Computed values

Q: What does PBEsol give for TaNb2N3 in P-6m2?
A: The formation enthalpy is -1.4 eV per atom.

Task: estimate the LDA result for Pb2ZrTiO6 in P4/mmm.
Answer: formation enthalpy -2.7 eV per atom

Q: What does LDA give for Ni9Pt2Fe in P4/mmm (remark: doubtful: it includes the strain energy of another functional's geometry)?
A: The formation enthalpy is 0.0 eV per atom.

Task: estimate the r2SCAN+rVV10 result for ordered SrZr0.5Ti0.5O3 in P4/mmm (remark: doubtful: it includes the strain energy of another functional's geometry).
Answer: formation enthalpy -3.6 eV per atom

Task: estimate the MACE-MPA-0+D3(BJ) (machine-learned potential) result for ordered LaCl1.5I1.5 in Amm2.
Answer: formation enthalpy -2.3 eV per atom

Task: estimate the PBEsol result for RuCoGeSi in Pmn2_1.
Answer: formation enthalpy -0.4 eV per atom

Q: What does LDA give for ScSb3STe5 in R3m?
A: The formation enthalpy is -0.4 eV per atom.

Q: What does SevenNet-0 (machine-learned potential) give for Al3CoNbTi in Amm2 (remark: doubtful: it relaxed to a cell whose proportions differ from the given one's by over 8%)?
A: The formation enthalpy is -0.4 eV per atom.

Q: What does PBEsol give for HfSi2O6 in C2?
A: The formation enthalpy is -3.0 eV per atom.

Task: estimate the PBE result for ordered Ga0.5Al0.5P0.5Sb0.5 in I-4m2 (remark: doubtful: it includes the strain energy of another functional's geometry).
Answer: formation enthalpy -0.3 eV per atom

Task: estimate the SevenNet-l3i5 (machine-learned potential) result for TaNbS5 in Pmn21 (remark: doubtful: it relaxed to a cell whose proportions differ from the given one's by over 8%).
Answer: formation enthalpy -0.7 eV per atom

Q: What does MS2 give for ordered Cd0.5Zn0.5S0.75Se0.25 in Pmm2 (remark: doubtful: it includes the strain energy of another functional's geometry)?
A: The formation enthalpy is -0.6 eV per atom.

Task: estimate the PBE result for Al2ScLuO6 in R3 (remark: doubtful: it includes the strain energy of another functional's geometry).
Answer: formation enthalpy -3.2 eV per atom

Q: What does SevenNet-l3i5 (machine-learned potential) give for SnNbBa2O6 in P4/mmm?
A: The formation enthalpy is -2.5 eV per atom.

Q: What does PET-MAD-S 1.6 (machine-learned potential) give for Mg2AsI in R3m?
A: The formation enthalpy is -0.8 eV per atom.

Task: estimate the PET-OMAD-S (machine-learned potential) result for ordered Cd0.2Zn0.8S in R3m.
Answer: formation enthalpy -0.8 eV per atom

Task: estimate the PBE result for γ-Li3AsO4 in Pnma.
Answer: formation enthalpy -1.9 eV per atom
As measured, Li3AsO4 (Pmn21) has a formation enthalpy of -1702.4 kJ/mol (298 K).

Q: What does PBEsol give for Ca2ZrTiO6 in Pmm2 (remark: doubtful: it includes the strain energy of another functional's geometry)?
A: The formation enthalpy is -3.2 eV per atom.

Q: What does PBE+U give for CaCoV2O7 in P21?
A: The formation enthalpy is -2.4 eV per atom.

Q: What does PET-OMat-S (machine-learned potential) give for InAgZr2 in P4mm?
A: The formation enthalpy is -0.1 eV per atom.

Q: What does vdW-DF give for NiPdSi in P-62m (remark: doubtful: it includes the strain energy of another functional's geometry)?
A: The formation enthalpy is -0.4 eV per atom.

Task: estimate the rev-vdW-DF2 result for ZnSnCd2O4 in I4mm.
Answer: formation enthalpy -1.0 eV per atom

Q: What does PET-MAD-S 1.6 (machine-learned potential) give for BeF2 in P6_222?
A: The formation enthalpy is -3.5 eV per atom.
Experiment gives BeF2 (phase not stated) a formation enthalpy of -1027 kJ/mol (298 K).

Q: What does PBEsol give for Co3FeS8 in R-3?
A: The formation enthalpy is -0.6 eV per atom.

Task: estimate the LDA result for W5GeSi9 in Fmm2 (remark: doubtful: it includes the strain energy of another functional's geometry).
Answer: formation enthalpy -0.4 eV per atom

Task: estimate the rSCAN result for anatase-type ZrO2 in I41/amd (remark: doubtful: it includes the strain energy of another functional's geometry).
Answer: formation enthalpy -3.8 eV per atom
Experiment gives ZrO2 (monoclinic, P21/c) a formation enthalpy of -3.7824 eV/atom (298 K).

Q: What does PET-OMat-S (machine-learned potential) give for AsNbS4 in Cm (remark: doubtful: it includes the strain energy of another functional's geometry)?
A: The formation enthalpy is -0.3 eV per atom.

Task: estimate the LAK result for Pt3Ti5Si8 in Pm (remark: doubtful: it includes the strain energy of another functional's geometry).
Answer: formation enthalpy -0.5 eV per atom

Task: estimate the MACE-MPA-0 (machine-learned potential) result for CoAl2 in P4/mmm.
Answer: formation enthalpy -0.4 eV per atom

Task: estimate the PBE result for Y2TbO4Cl in P4/mmm.
Answer: formation enthalpy -3.2 eV per atom

Task: estimate the PET-OMat-S (machine-learned potential) result for HfAgGe in I4/mmm.
Answer: formation enthalpy -0.4 eV per atom

Task: estimate the rev-vdW-DF2 result for ordered Sn0.25Ge0.75Te in Pm.
Answer: formation enthalpy -0.1 eV per atom